Calculated properties

crystal, system, functional, remark, ¹⁷O NMR quadrupolar coupling parameter C_Q [MHz]
low-density amorphous InGaZnO₄ (4.75 g/cm³), "O atom (bonded to 2 In and 1 Ga at 1.84 to 2.15 Å), quenched, defect-free, sample ID 2", LAK on r2SCAN geometries, such values missed their lab check; a learned potential made the glass, 5.21